1. near-interface O vacancy complexed with 2 F atoms at Si$_{4}$O$_{5}$N$_{2}$/Si(001), 1.5 Å into the amorphous Si4O5N2 from interface 1: HISS (remark: one site in one model; shallow levels aren't counted) q for all E$_{F}$ within the Si band gap 0.00 e
2. HfO$_{2}$ on SiO$_{2}$ on Si(110), Si dangling bond (backed by three Si, a centre of the Pb family) with added H near the interface, 0.9 Å into the Si from interface 1, the upper (110) face of Si against SiO2: HSE06 (remark: one site in one model; shallow levels aren't counted; a lower structure may be missing) q for all E$_{F}$ within the Si band gap 0.00 e
3. O interstitial near the SiO$_{2}$–Si(111) interface, 0.4 Å into the Si from interface 2, bonded to 2 Si at charge 0: HSE06 (remark: one site in one model; shallow levels aren't counted) q for all E$_{F}$ within the Si band gap 0.00 e